With rMS-RPBEl, we obtain for Pd4Ag5 in Immm (+3% biaxial strain in the (100) plane) a calculated bandgap energy of 0.0 eV.
Calculations on SBr3 in Cm, #8 with DD-r²SCANH yield a calculated bandgap energy of 2.9 eV.
Calculations on In6AsS4 in Cmcm with HSE06 yield a calculated bandgap energy of 0.0 eV.
Calculations on LaNiGa3 in I4mm, #107 (uniaxial strain ε = +0.75% along [001]) with r2SCAN yield a calculated bandgap energy of 0.0 eV.
With GW (G0W0 from HSE06), we obtain for C7H3ClN2O2 in P-1, #2 (external pressure of 4.5 GPa) a calculated bandgap energy of 5.2 eV.
With r2SCAN, we obtain for Be2SnPbBi4 in I-4, #82 a calculated bandgap energy of 0.0 eV.
Calculations on Ba3ScAlO6 in Cmcm, #63 with vdW-DF2 yield a calculated bandgap energy of 1.8 eV.
With r²SCAN+SOC, we obtain for LaCoAl6 in P4/mmm, #123 a calculated bandgap energy of 0.0 eV.
With r2SCAN, we obtain for MgIn2GeN4 in Pmm2, #25 (at the lattice parameters of MgIn2SnN4) a calculated bandgap energy of 0.0 eV.
Calculations on Hg3GeS2Se2 in Cmmm, #65 with HSE12 yield a calculated bandgap energy of 0.0 eV.
Calculations on Cs2Lu2Bi2S in I4/mmm, #139 (uniaxial strain ε = +1.6% along [100]) with HSE06 yield a calculated bandgap energy of 0.0 eV.
Calculations on BaLuCuFeO5 in P4mm, #99 with sX-LDA (remark: not the ground state; doubtful: the run may have ended in a false, metastable or unconverged electronic or spin state) yield a calculated bandgap energy of 0.0 eV.
Calculations on Gd3SnN in Pm-3m, #221 with HSE06 yield a calculated bandgap energy of 0.0 eV.
Calculations on LaSe5 in Cmcm, #63 with HSE06+D3(BJ) yield a calculated bandgap energy of 0.0 eV.
With PBEsol+SOC, we obtain for Sm2O2Se in P-3m1 a calculated bandgap energy of 0.0 eV.
Calculations on YSc2Hf3N6 in C2/m, #12 ((010) in-plane biaxial strain of +3%, no out-of-plane cell relaxation) with BEEF-vdW yield a calculated bandgap energy of 0.0 eV.
Calculations on GaAl6NAs6 in Cm (+2.4% uniaxial strain along [100]) with B1WC yield a calculated bandgap energy of 1.0 eV.
With HSE06, we obtain for In5As2P2Sb in P1 (P1 order with 67% unlike pairs) a calculated bandgap energy of 0.7 eV.
With PBEsol, we obtain for TiVMn4 in P-3m1, #164 a calculated bandgap energy of 0.0 eV.
Calculations on KRb5Cu2Br4 in C2/m, #12 (at the lattice parameters of KRb5Au2Br4) with DD-PBE0+SOC yield a calculated bandgap energy of 3.6 eV.
With HSE06, we obtain for Ag2LaYS4 in I-4m2, #119 a calculated bandgap energy of 1.3 eV.
Calculations on TaV8Mo in C2/m, #12 with HISS yield a calculated bandgap energy of 0.0 eV.
With r²SCANh, we obtain for Ca4TiN4 in P-1 (-3% uniaxial strain along [001]) a calculated bandgap energy of 2.6 eV.
With r2SCAN, we obtain for Ni8As2P in C2/m, #12 ((001) in-plane biaxial strain of +1.6%, no out-of-plane cell relaxation) a calculated bandgap energy of 0.0 eV.